- wurtzite GaN (P63mc), Mn on Ga's site next to interstitial F, charge +2, spin 1/2, about Cs symmetry, nucleus: Mn with 4 N at 1.56 to 1.90 Å, part of the defect and with the most spin: PBEsol on HSE06 geometries (remark: not checked against measurements; may be spin-contaminated) nuclear quadrupole coupling constant of ⁵⁵Mn -35.5 MHz